Simulation summary

[r2SCAN meta-GGA] Sn3CuBa [I4mm]: formation energy = -0.4 eV per atom
[the study of adsorption in HSE06+D4 (starting from r2SCAN's structures)] ordered Zr0.75Ti0.25N [R-3m], (01-18)-oriented surface: adsorption energy of O by HSE06+D4 = -1.30 eV